Calculated properties

Q: What does PBEsol ΔSCF on r²SCAN+rVV10 geometries give for a C atom (bonded to 3 H and C) of intact adsorbed EtOH on bare amorphous InGaZnO4 (coverage 0.86 per nm²) (remark: its lab check passed, but had no case like this; one small patch, and a learned potential made the glass)?
A: The carbon 1s ionisation energy referred to the adsorbate-free surface's vacuum level after calibration against a single measured line is 290.74 eV.

Task: estimate the r²SCAN ΔSCF on r²SCAN+rVV10 geometries result for a C atom (bonded to 3 H and C; one of 3 alike) of gaseous triethylgallium (GaEt3) (isolated molecule) (remark: its lab check passed, but lacked some of these elements).
Answer: binding energy E_b of the carbon 1s level with respect to the vacuum level on a scale anchored to one measured peak 290.32 eV, C 1s XPS peak shift in binding energy, referenced to C with 4 bonded H neighbours in CH4 vapour -0.52 eV, C 1s binding-energy shift excluding final-state relaxation, relative to C coordinated to 4 H in gaseous CH4 0.18 eV and C 1s final-state shift (screening part only) vs. C bonded to 4 H in CH4(g) -0.70 eV

Q: What does HSE06 ΔSCF on r²SCAN+rVV10 geometries give for a C atom (in a molecule with no bond to the surface; bonded to 2 H and 2 C; one of 2 alike) of intact adsorbed BuNH2 on amorphous SiO2 surface at a coverage of 4.1 OH per nm² (at a coverage of 0.69/nm²) (remark: its lab check passed, but had no case like this; one small patch, and a learned potential made the glass; the surface is metastable, as it has a lower form)?
A: The carbon 1s ionisation energy referred to the adsorbate-free surface's vacuum level after calibration against a single measured line is 289.89 eV.

Q: What does PBEsol ΔSCF on r²SCAN+rVV10 geometries give for a C atom (in CH3In; bonded to 3 H and In) of reacted InMe3 (split into CH3In (on W) and 2 × CH3 (on W)) on clean (110) surface of tungsten (at a coverage of 0.88/nm²) (remark: its lab check passed, but had no case like this; other products may be lower; a charge-transfer final state, so the main line may lie higher)?
A: The E_B(C 1s) (E_F = 0, calibrated to one experimental line) is 283.72 eV.

Q: What does r²SCAN ΔSCF on r²SCAN+rVV10 geometries give for a C atom (in C7H9Ru; bonded to 3 C and Ru) of the adsorbed product of the step O-H* + Ru(EtCp)(dmpd) → O-Ru(EtCp)* + Hdmpd (dmpd = 2,4-dimethylpentadienyl) on hydroxylated monoclinic HfO2 (-111) facet with 2.3 terminal OH and 2.3 μ-OH groups per nm² (at a coverage of 0.76/nm²) (remark: its lab check passed, but had no case like this; the product may have lower forms)?
A: The carbon 1s ionisation energy referred to the adsorbate-free surface's vacuum level after calibration against a single measured line is 290.18 eV.

Q: What does RPBE ΔSCF on r²SCAN+rVV10 geometries give for a C atom (bonded to H and 2 C; one of 2 alike) of intact adsorbed PhSH on clean (0001) surface of ruthenium (at a coverage of 0.99/nm²) (remark: its lab check passed, but had no case like this; at best metastable, as a reacted form is lower)?
A: The E_B(C 1s) (E_F = 0, calibrated to one experimental line) is 284.51 eV.

Task: estimate the PBEsol ΔSCF on r²SCAN+rVV10 geometries result for a C atom (in C4O4W; bonded to O and W; one of 3 alike) of reacted W(CO)6 (split into C4O4W (on Ir and O) and 2 × CO (on Ir)) on Ir(111), with a quarter layer of O in fcc hollows (2×2) (coverage 0.98 per nm²) (remark: its lab check passed, but had no case like this; other products may be lower).
Answer: E_B(C 1s) (E_F = 0, calibrated to one experimental line) 285.43 eV

Q: What does PBEsol ΔSCF on r²SCAN+rVV10 geometries give for a C atom (bonded to O and Ru; one of 2 alike) of gaseous dicarbonyl(cyclopentadienyl)(ethyl)ruthenium (RuCpEt(CO)2) (molecule in isolation) (remark: its lab check passed, but lacked some of these elements)?
A: The binding energy E_b of the carbon 1s level with respect to the vacuum level on a scale anchored to one measured peak is 292.67 eV and the C 1s XPS peak shift in binding energy, referenced to C with 4 bonded H neighbours in CH4 vapour is 1.83 eV.

Q: What does PBEsol ΔSCF on r²SCAN+rVV10 geometries give for a C atom (bonded to H, 2 C and Fe; one of 10 alike) of gaseous bis(cyclopentadienyl)iron (FeCp2) (molecule in isolation)?
A: The binding energy E_b of the carbon 1s level with respect to the vacuum level on a scale anchored to one measured peak is 290.19 eV and the C 1s XPS peak shift in binding energy, referenced to C with 4 bonded H neighbours in CH4 vapour is -0.65 eV.

Task: estimate the RPBE ΔSCF on r²SCAN+rVV10 geometries result for a C atom (bonded to H and 2 C, and to Ni of the surface; one of 2 alike) of intact adsorbed thiophene on pristine NiAl(110) (at a coverage of 1.08/nm²) (remark: its lab check passed, but had no case like this).
Answer: E_B(C 1s) (E_F = 0, calibrated to one experimental line) 284.41 eV

Task: estimate the r²SCAN ΔSCF on r²SCAN+rVV10 geometries result for a C atom (in CH3S; bonded to 3 H and S) of reacted MeSH (split into CH3S (on Co) and H (on Co)) on bare Co(0001) (coverage 1.19 per nm²) (remark: its lab check passed, but had no case like this; other products may be lower).
Answer: E_B(C 1s) (E_F = 0, calibrated to one experimental line) 284.95 eV

Task: estimate the PBEsol ΔSCF on r²SCAN+rVV10 geometries result for a C atom (bonded to 3 C and S) of gaseous tert-butanethiol (tBuSH) (isolated molecule).
Answer: binding energy E_b of the carbon 1s level with respect to the vacuum level on a scale anchored to one measured peak 291.65 eV and C 1s XPS peak shift in binding energy, referenced to C with 4 bonded H neighbours in CH4 vapour 0.81 eV

Q: What does r²SCAN ΔSCF on r²SCAN+rVV10 geometries give for a C atom (bonded to 3 H and C; C-C 1.55 Å; one of 3 alike) of intact adsorbed W(NtBu)2(NMe2)2 on bare α-Al2O3(0001) (coverage 0.73 per nm²) (remark: its lab check passed, but had no case like this)?
A: The carbon 1s ionisation energy referred to the adsorbate-free surface's vacuum level after calibration against a single measured line is 290.73 eV.

Q: What does PBEsol ΔSCF on r²SCAN+rVV10 geometries give for a C atom (in C6H18HfN3; bonded to 3 H and N; one of 6 alike) of the adsorbed product of the step O-H* + Hf(NMe2)4 → O-Hf(NMe2)3* + HNMe2 on Si0.5Ge0.5(100) slab with one Si-bound OH and one Ge-bound H per dimer, alternating between the two sides of the row (at a coverage of 0.82/nm²) (remark: its lab check passed, but had no case like this; one random arrangement of the alloy; the product may have lower forms)?
A: The carbon 1s ionisation energy referred to the adsorbate-free surface's vacuum level after calibration against a single measured line is 290.29 eV.

Q: What does HSE06 ΔSCF on r²SCAN+rVV10 geometries give for a C atom (in C5H6F3O2; bonded to 3 H and C) of reacted trifluoroacetylacetone (enol) (turned into C5H6F3O2 (with H from the slab, on Si)) on H-terminated Si(100)-(2×1) (one H per dimer atom) (at a coverage of 0.85/nm²) (remark: its lab check passed, but had no case like this; other products may be lower)?
A: The carbon 1s ionisation energy referred to the adsorbate-free surface's vacuum level after calibration against a single measured line is 289.98 eV.

Task: estimate the HSE06 ΔSCF on r²SCAN+rVV10 geometries result for a C atom (in C3H9Si; bonded to 3 H and Si; C-Si 1.86 Å; one of 2 alike) of the adsorbed product of the step SiMe3(NMe2) → SiMe3* + NMe2* on bare bixbyite In2O3(111) (coverage 0.56 per nm²) (remark: its lab check passed, but had no case like this; the product may have lower forms).
Answer: carbon 1s ionisation energy referred to the adsorbate-free surface's vacuum level after calibration against a single measured line 289.11 eV